TiSi [Pnma, No. 62], N at an interstitial site (N_i), in 1 bar NH3 + 1 bar H2, provided no compound precipitates by r²SCAN (remark: not checked against measurements) -> log₁₀ solubility of N (N/host atomic ratio) at 100 °C -15.0, log₁₀ solubility of N (N/host atomic ratio) at 400 °C -7.7, log₁₀ solubility of N (N/host atomic ratio) at 800 °C -4.1
AlTi [P4/mmm, No. 123], N at an interstitial site (N_i), 1 bar N2 atmosphere, in the absence of compound formation by RPBE on rescaled r2SCAN geometries (remark: not checked against measurements; run without spin, though r2SCAN would give the crystal moments; beyond the dilute limit, so only a formal value) -> log₁₀ solubility of N (N/host atomic ratio) at 100 °C 17.8, log₁₀ solubility of N (N/host atomic ratio) at 400 °C 7.8, log₁₀ solubility of N (N/host atomic ratio) at 800 °C 3.1